First-principles data

r²SCAN run on Ca₄Al₅ in P6₃/mmc, no. 194 finished: number of electrons in occupied 3p states per Al atom = 2.8, mean energy of the filled aluminum 3p states measured from the Fermi level = -2.54 eV
r²SCAN run on PrAu₂In in Fm-3m, no. 225 finished: number of electrons in occupied 5p states per In atom = 2.3, mean energy of the filled indium 5p states measured from the Fermi level = -2.70 eV
r²SCAN run on Sr₃O₂(AsO₄) in Cmc2₁, no. 36 finished: number of electrons in occupied 4s states per As atom = 0.5, band center ε_4s − E_VBM of occupied As states = -8.43 eV, number of electrons in occupied 4p states per As atom = 1.2, band center ε_4p − E_VBM of occupied As states = -4.95 eV, number of electrons in occupied 2p states per O atom = 5.1, band center ε_2p − E_VBM of occupied O states = -2.01 eV
r²SCAN run on LaCoGe₃ in I4mm, no. 107 finished: number of electrons in occupied 4s states per Ge atom = 1.4, mean energy of the filled germanium 4s states measured from the Fermi level = -8.56 eV, number of electrons in occupied 4p states per Ge atom = 2.6, mean energy of the filled germanium 4p states measured from the Fermi level = -3.33 eV
r²SCAN run on Pd₈SnP₂ in C2/m, no. 12 finished: number of electrons in occupied 3p states per P atom = 3.4, mean energy of the filled phosphorus 3p states measured from the Fermi level = -5.51 eV
r²SCAN run on RuIrCuSi in F-43m, no. 216 finished: number of electrons in occupied 3p states per Si atom = 2.8, mean energy of the filled silicon 3p states measured from the Fermi level = -5.00 eV
r²SCAN run on La2Rh4GeSi3 in P-4m2 finished: number of electrons in occupied 5d states per La atom = 2.2, mean energy of the filled lanthanum 5d states measured from the Fermi level = -2.85 eV, number of electrons in occupied 4f states per La atom = 0.2, mean energy of the filled lanthanum 4f states measured from the Fermi level = -2.03 eV, number of electrons in occupied 4d states per Rh atom = 8.4, mean energy of the filled rhodium 4d states measured from the Fermi level = -3.02 eV
r²SCAN run on KGaCr₂O₈ in C2/m, no. 12 finished: number of electrons in occupied 3p states per K atom = 6.0, band center ε_3p − E_VBM of occupied K states = -10.71 eV, number of electrons in occupied 4s states per Ga atom = 0.4, band center ε_4s − E_VBM of occupied Ga states = -6.30 eV, number of electrons in occupied 4p states per Ga atom = 0.7, band center ε_4p − E_VBM of occupied Ga states = -4.35 eV
r²SCAN run on LuOsO₄ in P-1, no. 2 finished: number of electrons in occupied 2p states per O atom = 4.9, band center ε_2p − E_VBM of occupied O states = -4.05 eV
r²SCAN run on ZrPd₉Te₂ in P4/mmm, no. 123 finished: number of electrons in occupied 4d states per Zr atom = 2.7, mean energy of the filled zirconium 4d states measured from the Fermi level = -3.19 eV, number of electrons in occupied 4d states per Pd atom = 9.3, mean energy of the filled palladium 4d states measured from the Fermi level = -2.76 eV, number of electrons in occupied 5s states per Te atom = 1.8, mean energy of the filled tellurium 5s states measured from the Fermi level = -12.32 eV
r²SCAN+rVV10 run on CeNdH₂Br₄ in P-6m2, no. 187 finished: number of electrons in occupied 4p states per Br atom = 5.3, band center ε_4p − E_VBM of occupied Br states = -3.73 eV
r²SCAN run on Ca₃Au₄Sn in R-3m, no. 166 finished: number of electrons in occupied 5d states per Au atom = 9.8, mean energy of the filled gold 5d states measured from the Fermi level = -4.61 eV, number of electrons in occupied 5s states per Sn atom = 1.8, mean energy of the filled tin 5s states measured from the Fermi level = -7.06 eV, number of electrons in occupied 5p states per Sn atom = 3.4, mean energy of the filled tin 5p states measured from the Fermi level = -2.76 eV
r²SCAN run on NbVMn in Imma, no. 74 finished: number of electrons in occupied 4d states per Nb atom = 4.3, mean energy of the filled niobium 4d states measured from the Fermi level = -2.02 eV, number of electrons in occupied 3d states per V atom = 4.0, mean energy of the filled vanadium 3d states measured from the Fermi level = -1.82 eV, number of electrons in occupied 3d states per Mn atom = 5.8, mean energy of the filled manganese 3d states measured from the Fermi level = -2.20 eV
r²SCAN+rVV10 run on TlBa3US6 in R-3c finished: number of electrons in occupied 6s states per Tl atom = 1.9, band center ε_6s − E_VBM of occupied Tl states = -4.05 eV, number of electrons in occupied 6p states per Tl atom = 1.0, number of electrons in occupied 5p states per Ba atom = 6.0, band center ε_5p − E_VBM of occupied Ba states = -12.51 eV, number of electrons in occupied 6d states per U atom = 2.8
r²SCAN+rVV10 run on Tl₂InPaSe₄ in P2/m, no. 10 finished: number of electrons in occupied 6d states per Pa atom = 2.6, number of electrons in occupied 5f states per Pa atom = 1.7, mean energy of the filled protactinium 5f states measured from the Fermi level = -1.47 eV, number of electrons in occupied 4p states per Se atom = 4.4, mean energy of the filled selenium 4p states measured from the Fermi level = -3.24 eV
r²SCAN run on Sr₂Rh₃AuSn₄ in P-4m2, no. 115 finished: number of electrons in occupied 5p states per Sn atom = 2.9, mean energy of the filled tin 5p states measured from the Fermi level = -2.95 eV
r²SCAN run on Th₂Fe₁₇ in R-3m, no. 166 finished: number of electrons in occupied 6d states per Th atom = 3.3, mean energy of the filled thorium 6d states measured from the Fermi level = -2.63 eV, number of electrons in occupied 5f states per Th atom = 0.6, mean energy of the filled thorium 5f states measured from the Fermi level = -1.55 eV, number of electrons in occupied 3d states per Fe atom = 6.7, mean energy of the filled iron 3d states measured from the Fermi level = -2.54 eV
r²SCAN run on low-temperature lawsonite CaAl₂Si₂O₇(OH)₂·H₂O in Pna2₁, no. 33 finished: number of electrons in occupied 3p states per Al atom = 0.7, band center ε_3p − E_VBM of occupied Al states = -4.08 eV, number of electrons in occupied 1s states per H atom = 0.4, band center ε_1s − E_VBM of occupied H states = -6.46 eV, number of electrons in occupied 3p states per Si atom = 0.9, band center ε_3p − E_VBM of occupied Si states = -4.30 eV
r²SCAN+rVV10 run on GeAsP in P1, no. 1 finished: number of electrons in occupied 4s states per Ge atom = 1.5, band center ε_4s − E_VBM of occupied Ge states = -8.32 eV, number of electrons in occupied 4p states per Ge atom = 2.5, band center ε_4p − E_VBM of occupied Ge states = -3.96 eV, number of electrons in occupied 4s states per As atom = 1.7, band center ε_4s − E_VBM of occupied As states = -10.89 eV
r²SCAN+rVV10 run on C12H13F3N2O5 in P1 finished: number of electrons in occupied 2p states per N atom = 3.7, band center ε_2p − E_VBM of occupied N states = -6.84 eV, number of electrons in occupied 2p states per F atom = 5.1, band center ε_2p − E_VBM of occupied F states = -6.53 eV
r²SCAN run on Sc3Ru3GeSi2 in P-62m finished: number of electrons in occupied 3d states per Sc atom = 1.9, mean energy of the filled scandium 3d states measured from the Fermi level = -2.31 eV, number of electrons in occupied 4d states per Ru atom = 7.4, mean energy of the filled ruthenium 4d states measured from the Fermi level = -2.52 eV, number of electrons in occupied 4s states per Ge atom = 1.3, mean energy of the filled germanium 4s states measured from the Fermi level = -9.98 eV
r²SCAN run on VRh₅Ir₆ in Immm, no. 71 finished: number of electrons in occupied 3d states per V atom = 3.8, mean energy of the filled vanadium 3d states measured from the Fermi level = -2.49 eV, number of electrons in occupied 4d states per Rh atom = 8.2, mean energy of the filled rhodium 4d states measured from the Fermi level = -3.32 eV, number of electrons in occupied 5d states per Ir atom = 7.8, mean energy of the filled iridium 5d states measured from the Fermi level = -3.65 eV
r²SCAN run on ScNbNi2Sn2 in Pmn21 finished: number of electrons in occupied 5s states per Sn atom = 1.4, band center ε_5s − E_VBM of occupied Sn states = -7.81 eV, number of electrons in occupied 5p states per Sn atom = 3.1, band center ε_5p − E_VBM of occupied Sn states = -2.67 eV
r²SCAN run on ScPd₅Se in P4/mmm, no. 123 finished: number of electrons in occupied 3d states per Sc atom = 1.6, mean energy of the filled scandium 3d states measured from the Fermi level = -3.02 eV, number of electrons in occupied 4d states per Pd atom = 9.3, mean energy of the filled palladium 4d states measured from the Fermi level = -3.16 eV, number of electrons in occupied 4p states per Se atom = 4.3, mean energy of the filled selenium 4p states measured from the Fermi level = -5.47 eV
r²SCAN run on YbNiSn in Pnma finished: number of electrons in occupied 5d states per Yb atom = 2.0, mean energy of the filled ytterbium 5d states measured from the Fermi level = -3.20 eV, number of electrons in occupied 4f states per Yb atom = 13.7, mean energy of the filled ytterbium 4f states measured from the Fermi level = -0.32 eV, number of electrons in occupied 3d states per Ni atom = 8.9, mean energy of the filled nickel 3d states measured from the Fermi level = -1.65 eV
r²SCAN run on Mg₂PdCuGa₄ in Amm2, no. 38 finished: number of electrons in occupied 4d states per Pd atom = 9.3, mean energy of the filled palladium 4d states measured from the Fermi level = -3.98 eV, number of electrons in occupied 3d states per Cu atom = 9.7, mean energy of the filled copper 3d states measured from the Fermi level = -3.81 eV, number of electrons in occupied 4s states per Ga atom = 1.2, mean energy of the filled gallium 4s states measured from the Fermi level = -6.65 eV
r²SCAN run on W₂Co₅Rh in Amm2, no. 38 finished: number of electrons in occupied 5d states per W atom = 5.0, mean energy of the filled tungsten 5d states measured from the Fermi level = -3.39 eV, number of electrons in occupied 3d states per Co atom = 7.8, mean energy of the filled cobalt 3d states measured from the Fermi level = -2.27 eV, number of electrons in occupied 4d states per Rh atom = 8.2, mean energy of the filled rhodium 4d states measured from the Fermi level = -3.69 eV
r²SCAN run on LaRhPt in P-6m2 finished: number of electrons in occupied 5d states per La atom = 1.9, mean energy of the filled lanthanum 5d states measured from the Fermi level = -2.41 eV, number of electrons in occupied 4f states per La atom = 0.2, mean energy of the filled lanthanum 4f states measured from the Fermi level = -1.63 eV, number of electrons in occupied 4d states per Rh atom = 8.4, mean energy of the filled rhodium 4d states measured from the Fermi level = -1.86 eV
r²SCAN run on half-Heusler MnCoSb finished: number of electrons in occupied 5p states per Sb atom = 3.8, mean energy of the filled antimony 5p states measured from the Fermi level = -3.83 eV
r²SCAN run on Cu₅Si in Amm2, no. 38 finished: number of electrons in occupied 3d states per Cu atom = 9.8, mean energy of the filled copper 3d states measured from the Fermi level = -3.44 eV, number of electrons in occupied 3p states per Si atom = 3.3, mean energy of the filled silicon 3p states measured from the Fermi level = -5.03 eV
r²SCAN run on Ca2Zn3Ga5 in P-4m2 finished: number of electrons in occupied 3d states per Zn atom = 10, mean energy of the filled zinc 3d states measured from the Fermi level = -7.51 eV, number of electrons in occupied 4s states per Ga atom = 1.2, mean energy of the filled gallium 4s states measured from the Fermi level = -6.44 eV, number of electrons in occupied 4p states per Ga atom = 2.6, mean energy of the filled gallium 4p states measured from the Fermi level = -3.26 eV
r²SCAN run on Ir3Te2Se4 in C2/m finished: number of electrons in occupied 4p states per Se atom = 4.2, mean energy of the filled selenium 4p states measured from the Fermi level = -4.61 eV